At the r2SCAN-L level, NbTi2SnS8 (space group P3m1) shows a DOS within ~0.4 eV of EF of 0.323 states/eV per atom.

At the PBEsol level, Fe2ZnAl (space group I4/mmm) (spins ferromagnetic) shows a DOS within ~0.4 eV of EF of 0.682 states/eV per atom, a spin polarization ratio near the Fermi energy of -53.99 %, a single-crystal elastic constant C11 of 168.8 GPa, a single-crystal elastic constant C12 of 174.9 GPa, a single-crystal elastic constant C13 of 117.7 GPa and a single-crystal elastic constant C33 of 212.9 GPa.

At the GAM level, Mg4La2AuAg (space group Amm2) (remark: doubtful: the average over energy may be far from the value at the Fermi level itself, and can even change the other way) shows a DOS within ~0.4 eV of EF of 0.915 states/eV per atom.

At the rev-vdW-DF2 level, WPo3Se8 (space group R-3m) (remark: doubtful: the average over energy may be far from the value at the Fermi level itself, and can even change the other way) shows a DOS within ~0.4 eV of EF of 0.391 states/eV per atom.

According to HSE06, TiNb11 (space group Cmmm) (-3% uniaxial strain along [100]) has a DOS within ~0.4 eV of EF of 1.145 states/eV per atom.

According to LDA, Sr2W3O8 (space group C2/m) (on the lattice of Sr2V3O8) (remark: doubtful: a missing or small moment may come from starting with too little spin, or none) has a DOS within ~0.4 eV of EF of 0.462 states/eV per atom.

According to r2SCAN, Ti7In4 (space group R-3m) (+1% uniaxial strain along [0001]) has a DOS within ~0.4 eV of EF of 0.798 states/eV per atom and a spin polarization ratio near the Fermi energy of -13.97 %.

According to mTASK, Au9ZnGa2 (space group P4/mmm) has a DOS within ~0.4 eV of EF of 0.317 states/eV per atom.